DFT results

| Formula | Symmetry | Functional | Remark | Calculated band gap [eV] | experiment |
|---|---|---|---|---|---|
| tetragonal Li2Sr3Sc2O5S2 | I4/mmm | DFT-HSE06 | - | 4.73 | - |
| rhombohedral Fe3Co3Si2 | R3m | DFT-r2SCAN | - | 0.00 | - |
| orthorhombic RbAg2Cl3 | Cmcm | DFT-HSE06 | - | 3.54 | - |
| Cs2SiH6 | Fm-3m | DFT-HSE06 | - | 3.41 | - |
| La3Mn2Sb3O14 | R-3m | DFT-HSE06 | - | 2.57 | - |
| strontium pyroantimonate weberite | - | DFT-HSE06 | - | 3.34 | band gap = 4.0 eV (weberite) |
| rhombohedral Na2SiTeO6 | R3 | DFT-HSE06 | - | 5.26 | - |
| monoclinic Ca3AlN3 | P2_1/c | GW (G0W0 from HSE06) | - | 4.15 | - |
| rhombohedral ZnGaAsS | R3m | DFT-HSE06 | - | 1.92 | - |
| Ca3Si2P4 | P21/c | DFT-HSE06 | - | 1.53 | - |
| trigonal FeTa2S6 | P-31m | r2SCAN+U | - | 0.71 | - |
| ErOI | P4/nmm | DFT-HSE06 | 4f levels left out | 4.34 | - |